Calculated properties

Formula, Case, Functional, Remark, Core-level Ga 2p3/2 binding-energy shift (relative to the substrate's own line) [eV]
bare amorphous InGaZnO4, "surface Ga atom (bonded to 4 O, and to F of the adsorbate; 1.7 Å below the adsorbate-free surface's top heavy atom) beside intact adsorbed XeF2, coverage 0.86 per nm²", PBEsol ΔSCF on r²SCAN+rVV10 geometries, "its lab check passed, but had no case like this; one small patch, and a learned potential made the glass; at best metastable, as a reacted form is lower", 0.00